Calculated properties

Q: What does DFT-r2SCAN give for Ti3CuIn (C2/m, monoclinic)?
A: The EFG V_zz (Cu) is -2.13 ×10²¹ V/m², the EFG asymmetry parameter η at the Cu site is 0.60, the magnitude of e²qQ/h at the Cu site is 11.3 MHz, the highest NQR transition frequency for Cu is 5.99 MHz, the EFG V_zz (In) is 11.8 ×10²¹ V/m² and the EFG asymmetry parameter η at the In site is 0.64.

Q: What does DFT-r2SCAN give for MgMo2Si2 (P4/mbm, tetragonal)?
A: The EFG V_zz (Mg) is -0.44 ×10²¹ V/m², the EFG asymmetry parameter η at the Mg site is 0.00, the magnitude of e²qQ/h at the Mg site is 2.13 MHz, the highest NQR transition frequency for Mg is 0.638 MHz, the EFG V_zz (Mo) is -4.52 ×10²¹ V/m² and the EFG asymmetry parameter η at the Mo site is 0.77.

Q: What does DFT-r2SCAN give for Y2Au6Al (P-3m1, trigonal)?
A: The EFG V_zz (Al) is -0.40 ×10²¹ V/m², the EFG asymmetry parameter η at the Al site is 0.00, the magnitude of e²qQ/h at the Al site is 1.41 MHz and the highest NQR transition frequency for Al is 0.423 MHz.

Task: estimate the r²SCAN+rVV10 result for K3Ag3HgCl8 (R-3m).
Answer: EFG V_zz (K) -1.43 ×10²¹ V/m², EFG asymmetry parameter η at the K site 0.30, magnitude of e²qQ/h at the K site 2.08 MHz, highest NQR transition frequency for K 1.05 MHz, EFG V_zz (Ag) 2.01 ×10²¹ V/m² and EFG asymmetry parameter η at the Ag site 0.00